Simulation summary

orthorhombic Rb2Co3S4 (112) (space group Ibam, orthorhombic), half a plane of Co termination above RbS, from the bulk band edges by HSE06 -> ionization potential 4.96 eV